Calculated properties

- CdMoN₂ [#186]: PBEsol+SOC average DOS within approximately ±0.2 eV of the Fermi level 0.150 states/eV per atom